transition-state theory with Eckart tunneling on CCSD(T)//ωB97X-D3(BJ) predicts that the homogeneous gas-phase protolytic reaction between TiBr3I and HI producing TiBr2I2 and HBr (remark: the same calculation in ωB97M-V missed its lab check on rates; its basis overbinds saddles with such heavy atoms, so the barrier is probably too low) has a log₁₀ of the rate coefficient in cm³ molecule⁻¹ s⁻¹ at 100 °C in the high-pressure limit of -22.2, a log₁₀ of the rate coefficient in cm³ molecule⁻¹ s⁻¹ at 200 °C in the high-pressure limit of -20.2, a log₁₀ of the rate coefficient in cm³ molecule⁻¹ s⁻¹ at 300 °C in the high-pressure limit of -18.9 and a log₁₀ of the rate coefficient in cm³ molecule⁻¹ s⁻¹ at 400 °C in the high-pressure limit of -17.9.

transition-state theory with Eckart tunneling on PW6B95-D3(BJ)//ωB97X-D3(BJ) gives the homogeneous gas-phase protolytic reaction between SiBr4 and CH3CH(CH3)OH producing SiBr3OCH(CH3)2 and HBr (remark: the same calculation in ωB97M-V missed its lab check on rates; part of the path wasn't followed, so the barrier may be higher) a log₁₀ of the rate coefficient in cm³ molecule⁻¹ s⁻¹ at 100 °C in the high-pressure limit of -22.3, a log₁₀ of the rate coefficient in cm³ molecule⁻¹ s⁻¹ at 200 °C in the high-pressure limit of -20.8, a log₁₀ of the rate coefficient in cm³ molecule⁻¹ s⁻¹ at 300 °C in the high-pressure limit of -19.9 and a log₁₀ of the rate coefficient in cm³ molecule⁻¹ s⁻¹ at 400 °C in the high-pressure limit of -19.2.

transition-state theory with Eckart tunneling on r2SCAN-D4//ωB97X-D3(BJ) predicts that the homogeneous gas-phase protolytic reaction between Sn(CH3)4 and CH3CH2OH producing Sn(CH3CH2O)(CH3)3 and CH4 (remark: the same calculation in ωB97M-V missed its lab check on rates) has a log₁₀ of the rate coefficient in cm³ molecule⁻¹ s⁻¹ at 100 °C in the high-pressure limit of -29.7, a log₁₀ of the rate coefficient in cm³ molecule⁻¹ s⁻¹ at 200 °C in the high-pressure limit of -26.5, a log₁₀ of the rate coefficient in cm³ molecule⁻¹ s⁻¹ at 300 °C in the high-pressure limit of -24.3 and a log₁₀ of the rate coefficient in cm³ molecule⁻¹ s⁻¹ at 400 °C in the high-pressure limit of -22.7.

transition-state theory with Eckart tunneling on CCSD(T)//ωB97X-D3(BJ) gives the gas-phase protolysis of Si(CH3)3(N(CH3)2) by PH3 to CH3N(CH3)Si(CH3)2PH2 + CH4 (remark: the same calculation in ωB97M-V missed its lab check on rates) a log₁₀ of the rate coefficient in cm³ molecule⁻¹ s⁻¹ at 100 °C in the high-pressure limit of -52.5, a log₁₀ of the rate coefficient in cm³ molecule⁻¹ s⁻¹ at 200 °C in the high-pressure limit of -44.5, a log₁₀ of the rate coefficient in cm³ molecule⁻¹ s⁻¹ at 300 °C in the high-pressure limit of -39.2 and a log₁₀ of the rate coefficient in cm³ molecule⁻¹ s⁻¹ at 400 °C in the high-pressure limit of -35.4.

transition-state theory with Eckart tunneling on ωB97M-V//ωB97X-D3(BJ) (ωB97X-V for some structures) gives the homogeneous gas reaction WOF4 + Si2H6 → W(SiH3O)(SiH3)F4 (addition route) (remark: not checked against measurements; may be far slower at low pressure) a log₁₀ of the rate coefficient in cm³ molecule⁻¹ s⁻¹ at 100 °C in the high-pressure limit of -37.0, a log₁₀ of the rate coefficient in cm³ molecule⁻¹ s⁻¹ at 200 °C in the high-pressure limit of -32.2, a log₁₀ of the rate coefficient in cm³ molecule⁻¹ s⁻¹ at 300 °C in the high-pressure limit of -29.0 and a log₁₀ of the rate coefficient in cm³ molecule⁻¹ s⁻¹ at 400 °C in the high-pressure limit of -26.8.

transition-state theory with Eckart tunneling on ωB97M-V//ωB97X-D3(BJ) predicts that the gas-phase ligand exchange WO2Cl2 + SiH2I2 → WO2ClI + SiH2ClI (remark: not checked against measurements) has a log₁₀ of the rate coefficient in cm³ molecule⁻¹ s⁻¹ at 100 °C in the high-pressure limit of -29.1, a log₁₀ of the rate coefficient in cm³ molecule⁻¹ s⁻¹ at 200 °C in the high-pressure limit of -26.2, a log₁₀ of the rate coefficient in cm³ molecule⁻¹ s⁻¹ at 300 °C in the high-pressure limit of -24.3 and a log₁₀ of the rate coefficient in cm³ molecule⁻¹ s⁻¹ at 400 °C in the high-pressure limit of -23.0.

transition-state theory with Eckart tunneling on ωB97M-V//ωB97X-D3(BJ) gives the homogeneous gas-phase protolytic reaction between Ga(CH3)F2 and HF producing GaF3 and CH4 (remark: this method missed its lab check on rates) a log₁₀ of the rate coefficient in cm³ molecule⁻¹ s⁻¹ at 100 °C in the high-pressure limit of -20.2, a log₁₀ of the rate coefficient in cm³ molecule⁻¹ s⁻¹ at 200 °C in the high-pressure limit of -18.8, a log₁₀ of the rate coefficient in cm³ molecule⁻¹ s⁻¹ at 300 °C in the high-pressure limit of -17.8 and a log₁₀ of the rate coefficient in cm³ molecule⁻¹ s⁻¹ at 400 °C in the high-pressure limit of -17.0.

transition-state theory with Eckart tunneling on r2SCAN-D4//ωB97X-D3(BJ) (ωB97X-V for some structures) gives the gas-phase ligand exchange MoF5 + SiH3N(CH3)2 → Mo(N(CH3)2)F4 + SiH3F (remark: not checked against measurements; overstated, as the saddle lies below the reactants) a log₁₀ of the rate coefficient in cm³ molecule⁻¹ s⁻¹ at 100 °C in the high-pressure limit of -9.5, a log₁₀ of the rate coefficient in cm³ molecule⁻¹ s⁻¹ at 200 °C in the high-pressure limit of -10.0, a log₁₀ of the rate coefficient in cm³ molecule⁻¹ s⁻¹ at 300 °C in the high-pressure limit of -11.0 and a log₁₀ of the rate coefficient in cm³ molecule⁻¹ s⁻¹ at 400 °C in the high-pressure limit of -11.7.

transition-state theory with Eckart tunneling on r2SCAN-D4//ωB97X-D3(BJ) gives the gas-phase protolysis Cu(dmap)2 + CH3OH → Cu(CH3O)(dmap) + Hdmap (Hdmap: 1-dimethylamino-2-propanol, dmap: 1-dimethylamino-2-propoxide) (remark: the same calculation in ωB97M-V missed its lab check on rates; in ωB97M-V at 300 °C it's limited by the products' separation, so only an upper bound; overstated, as the saddle lies below the reactants) a log₁₀ of the rate coefficient in cm³ molecule⁻¹ s⁻¹ at 100 °C in the high-pressure limit of -19.1, a log₁₀ of the rate coefficient in cm³ molecule⁻¹ s⁻¹ at 200 °C in the high-pressure limit of -16.5, a log₁₀ of the rate coefficient in cm³ molecule⁻¹ s⁻¹ at 300 °C in the high-pressure limit of -15.0 and a log₁₀ of the rate coefficient in cm³ molecule⁻¹ s⁻¹ at 400 °C in the high-pressure limit of -14.5.

transition-state theory with Eckart tunneling on PW6B95-D3(BJ)//ωB97X-D3(BJ) gives the gas-phase silylation Co(Me-amd)2 + SiH4 → Co(Me-amd)(SiH3) + HMe-amd (HMe-amd: N,N'-dimethylacetamidine, Me-amd: N,N'-dimethylacetamidinate) (remark: not checked against measurements) a log₁₀ of the rate coefficient in cm³ molecule⁻¹ s⁻¹ at 100 °C in the high-pressure limit of -24.5, a log₁₀ of the rate coefficient in cm³ molecule⁻¹ s⁻¹ at 200 °C in the high-pressure limit of -21.9, a log₁₀ of the rate coefficient in cm³ molecule⁻¹ s⁻¹ at 300 °C in the high-pressure limit of -20.2 and a log₁₀ of the rate coefficient in cm³ molecule⁻¹ s⁻¹ at 400 °C in the high-pressure limit of -19.0.

transition-state theory with Eckart tunneling on PBE0-D3(BJ)//ωB97X-D3(BJ) gives the exchange reaction NiHCl(g) + SiH4(g) → NiH2(g) + SiH3Cl(g) (remark: not checked against measurements) a log₁₀ of the rate coefficient in cm³ molecule⁻¹ s⁻¹ at 100 °C in the high-pressure limit of -18.4, a log₁₀ of the rate coefficient in cm³ molecule⁻¹ s⁻¹ at 200 °C in the high-pressure limit of -16.9, a log₁₀ of the rate coefficient in cm³ molecule⁻¹ s⁻¹ at 300 °C in the high-pressure limit of -16.0 and a log₁₀ of the rate coefficient in cm³ molecule⁻¹ s⁻¹ at 400 °C in the high-pressure limit of -15.4.

transition-state theory with Eckart tunneling on PBE0-D3(BJ)//ωB97X-D3(BJ) predicts that the gas-phase abstraction Ir(Me-amd)(CO)2 + O → Ir(CH3NC(CH2)NCH3)(CO)2 + OH (Me-amd: N,N'-dimethylacetamidinate) (remark: not checked against measurements; overstated, as the saddle lies below the reactants) has a log₁₀ of the rate coefficient in cm³ molecule⁻¹ s⁻¹ at 100 °C in the high-pressure limit of -11.0, a log₁₀ of the rate coefficient in cm³ molecule⁻¹ s⁻¹ at 200 °C in the high-pressure limit of -11.5, a log₁₀ of the rate coefficient in cm³ molecule⁻¹ s⁻¹ at 300 °C in the high-pressure limit of -11.8 and a log₁₀ of the rate coefficient in cm³ molecule⁻¹ s⁻¹ at 400 °C in the high-pressure limit of -12.0.

transition-state theory with Eckart tunneling on ωB97M-V//ωB97X-D3(BJ) gives the gas-phase ligand exchange Rh(acac)(cod) + AlCl3 → Rh(cod)Cl + Al(acac)Cl2 (acac: acetylacetonate, cod: 1,5-cyclooctadiene) (remark: not checked against measurements; a lower saddle may exist; a far lower saddle may exist; overstated, as the saddle lies below the reactants) a log₁₀ of the rate coefficient in cm³ molecule⁻¹ s⁻¹ at 100 °C in the high-pressure limit of -10.0, a log₁₀ of the rate coefficient in cm³ molecule⁻¹ s⁻¹ at 200 °C in the high-pressure limit of -11.0, a log₁₀ of the rate coefficient in cm³ molecule⁻¹ s⁻¹ at 300 °C in the high-pressure limit of -11.8 and a log₁₀ of the rate coefficient in cm³ molecule⁻¹ s⁻¹ at 400 °C in the high-pressure limit of -12.4.

transition-state theory with Eckart tunneling on PBE0-D3(BJ)//ωB97X-D3(BJ) predicts that the gas-phase ligand exchange Ir(acac)3 + BH3 → IrH(acac)2 + BH2OC(CH3)(CHC(CH3)(O)) (acac: acetylacetonate) (remark: not checked against measurements) has a log₁₀ of the rate coefficient in cm³ molecule⁻¹ s⁻¹ at 100 °C in the high-pressure limit of -16.2, a log₁₀ of the rate coefficient in cm³ molecule⁻¹ s⁻¹ at 200 °C in the high-pressure limit of -15.6, a log₁₀ of the rate coefficient in cm³ molecule⁻¹ s⁻¹ at 300 °C in the high-pressure limit of -15.2 and a log₁₀ of the rate coefficient in cm³ molecule⁻¹ s⁻¹ at 400 °C in the high-pressure limit of -14.8.

transition-state theory with Eckart tunneling on r2SCAN-D4//ωB97X-D3(BJ) predicts that the insertion channel of the gas-phase GeH2 + Si(CH3)4 reaction leading to CH3GeH2Si(CH3)2CH3 (remark: the same calculation in ωB97M-V missed its lab check on rates; may be far slower at low pressure) has a log₁₀ of the rate coefficient in cm³ molecule⁻¹ s⁻¹ at 100 °C in the high-pressure limit of -20.6, a log₁₀ of the rate coefficient in cm³ molecule⁻¹ s⁻¹ at 200 °C in the high-pressure limit of -19.2, a log₁₀ of the rate coefficient in cm³ molecule⁻¹ s⁻¹ at 300 °C in the high-pressure limit of -18.2 and a log₁₀ of the rate coefficient in cm³ molecule⁻¹ s⁻¹ at 400 °C in the high-pressure limit of -17.5.

transition-state theory with Eckart tunneling on CCSD(T)//ωB97X-D3(BJ) gives the homogeneous gas-phase protolytic reaction between Ga(CH3)3 and HBr producing Ga(CH3)2Br and CH4 (remark: the same calculation in ωB97M-V missed its lab check on rates; its basis overbinds saddles with such heavy atoms, so the barrier is probably too low) a log₁₀ of the rate coefficient in cm³ molecule⁻¹ s⁻¹ at 100 °C in the high-pressure limit of -15.5, a log₁₀ of the rate coefficient in cm³ molecule⁻¹ s⁻¹ at 200 °C in the high-pressure limit of -14.9, a log₁₀ of the rate coefficient in cm³ molecule⁻¹ s⁻¹ at 300 °C in the high-pressure limit of -14.6 and a log₁₀ of the rate coefficient in cm³ molecule⁻¹ s⁻¹ at 400 °C in the high-pressure limit of -14.3.

transition-state theory with Eckart tunneling on PBE0-D3(BJ)//ωB97X-D3(BJ) predicts that the gas-phase oxidative addition Rh(C2H4)Cp + HF → RhH(C2H4)CpF (remark: the same calculation in ωB97M-V missed its lab check on rates; may be far slower at low pressure) has a log₁₀ of the rate coefficient in cm³ molecule⁻¹ s⁻¹ at 100 °C in the high-pressure limit of -15.9, a log₁₀ of the rate coefficient in cm³ molecule⁻¹ s⁻¹ at 200 °C in the high-pressure limit of -15.4, a log₁₀ of the rate coefficient in cm³ molecule⁻¹ s⁻¹ at 300 °C in the high-pressure limit of -14.9 and a log₁₀ of the rate coefficient in cm³ molecule⁻¹ s⁻¹ at 400 °C in the high-pressure limit of -14.6.

transition-state theory with Eckart tunneling on PBE0-D3(BJ)//ωB97X-D3(BJ) gives the protonolysis reaction Al(CH3)2Cl + CH3C(O)OH → Al(CH3C(O)O)(CH3)2 + HCl in the gas phase (remark: the same calculation in ωB97M-V missed its lab check on rates; overstated, as the saddle lies below the reactants) a log₁₀ of the rate coefficient in cm³ molecule⁻¹ s⁻¹ at 100 °C in the high-pressure limit of -12.3, a log₁₀ of the rate coefficient in cm³ molecule⁻¹ s⁻¹ at 200 °C in the high-pressure limit of -12.8, a log₁₀ of the rate coefficient in cm³ molecule⁻¹ s⁻¹ at 300 °C in the high-pressure limit of -13.0 and a log₁₀ of the rate coefficient in cm³ molecule⁻¹ s⁻¹ at 400 °C in the high-pressure limit of -13.2.

transition-state theory with Eckart tunneling on CCSD(T)//ωB97X-D3(BJ) gives the homogeneous gas-phase protolytic reaction between RuCl3F and HF producing RuCl2F2 and HCl (remark: the same calculation in ωB97M-V missed its lab check on rates; a ground state's spin is unsure; needs a change of spin, so may be far slower; another path, which needs no crossing of spins, may set the rate; its basis overbinds saddles with such heavy atoms, so the barrier is probably too low) a log10 of the rate constant in cm³ molecule⁻¹ s⁻¹ (100 °C, quintet path, high-pressure limit) of -16.8, a log10 of the rate constant in cm³ molecule⁻¹ s⁻¹ (200 °C, quintet path, high-pressure limit) of -15.9, a log10 of the rate constant in cm³ molecule⁻¹ s⁻¹ (300 °C, quintet path, high-pressure limit) of -15.3 and a log10 of the rate constant in cm³ molecule⁻¹ s⁻¹ (400 °C, quintet path, high-pressure limit) of -14.8.

transition-state theory with Eckart tunneling on CCSD(T)//ωB97X-D3(BJ) gives the homogeneous gas-phase protolytic reaction between GeH4 and HBr producing GeH3Br and H2 (remark: the same calculation in ωB97M-V missed its lab check on rates; its basis overbinds saddles with such heavy atoms, so the barrier is probably too low) a log₁₀ of the rate coefficient in cm³ molecule⁻¹ s⁻¹ at 100 °C in the high-pressure limit of -35.9, a log₁₀ of the rate coefficient in cm³ molecule⁻¹ s⁻¹ at 200 °C in the high-pressure limit of -30.8, a log₁₀ of the rate coefficient in cm³ molecule⁻¹ s⁻¹ at 300 °C in the high-pressure limit of -27.4 and a log₁₀ of the rate coefficient in cm³ molecule⁻¹ s⁻¹ at 400 °C in the high-pressure limit of -25.0.

transition-state theory with Eckart tunneling on PBE0-D3(BJ)//ωB97X-D3(BJ) predicts that the exchange reaction AlH2F(g) + SiH4(g) → AlH3(g) + SiH3F(g) (remark: not checked against measurements) has a log₁₀ of the rate coefficient in cm³ molecule⁻¹ s⁻¹ at 100 °C in the high-pressure limit of -19.8, a log₁₀ of the rate coefficient in cm³ molecule⁻¹ s⁻¹ at 200 °C in the high-pressure limit of -18.2, a log₁₀ of the rate coefficient in cm³ molecule⁻¹ s⁻¹ at 300 °C in the high-pressure limit of -17.2 and a log₁₀ of the rate coefficient in cm³ molecule⁻¹ s⁻¹ at 400 °C in the high-pressure limit of -16.5.

transition-state theory with Eckart tunneling on PW6B95-D3(BJ)//ωB97X-D3(BJ) gives the gas-phase protolysis Cu(acac)2 + HN(CH3)2 → Cu(N(CH3)2)(acac) + Hacac (Hacac: acetylacetone (enol), acac: acetylacetonate) (remark: the same calculation in ωB97M-V missed its lab check on rates) a log₁₀ of the rate coefficient in cm³ molecule⁻¹ s⁻¹ at 100 °C in the high-pressure limit of -24.6, a log₁₀ of the rate coefficient in cm³ molecule⁻¹ s⁻¹ at 200 °C in the high-pressure limit of -22.3, a log₁₀ of the rate coefficient in cm³ molecule⁻¹ s⁻¹ at 300 °C in the high-pressure limit of -20.8 and a log₁₀ of the rate coefficient in cm³ molecule⁻¹ s⁻¹ at 400 °C in the high-pressure limit of -19.8.

transition-state theory with Eckart tunneling on ωB97M-V//ωB97X-D3(BJ) predicts that the exchange reaction Ru(CH3)2Cl2(g) + Al(CH3)3(g) → Ru(CH3)3Cl(g) + Al(CH3)2Cl(g) (remark: not checked against measurements; in ωB97M-V at 300 °C it's limited by collisions, so only an upper bound; needs a change of spin, so may be far slower; overstated, as the saddle lies below the reactants) has a log10 of the high-pressure rate constant k∞ (cm³ molecule⁻¹ s⁻¹) on the triplet potential energy surface at T = 100 °C of -9.5, a log10 of the high-pressure rate constant k∞ (cm³ molecule⁻¹ s⁻¹) on the triplet potential energy surface at T = 200 °C of -9.5, a log10 of the high-pressure rate constant k∞ (cm³ molecule⁻¹ s⁻¹) on the triplet potential energy surface at T = 300 °C of -9.5 and a log10 of the high-pressure rate constant k∞ (cm³ molecule⁻¹ s⁻¹) on the triplet potential energy surface at T = 400 °C of -9.7.

transition-state theory with Eckart tunneling on r2SCAN-D4//ωB97X-D3(BJ) gives the gas-phase abstraction reaction of GeCl4 with GeH3 to give GeCl3 and GeH3Cl a log₁₀ of the rate coefficient in cm³ molecule⁻¹ s⁻¹ at 100 °C in the high-pressure limit of -13.7, a log₁₀ of the rate coefficient in cm³ molecule⁻¹ s⁻¹ at 200 °C in the high-pressure limit of -13.5, a log₁₀ of the rate coefficient in cm³ molecule⁻¹ s⁻¹ at 300 °C in the high-pressure limit of -13.3 and a log₁₀ of the rate coefficient in cm³ molecule⁻¹ s⁻¹ at 400 °C in the high-pressure limit of -13.1.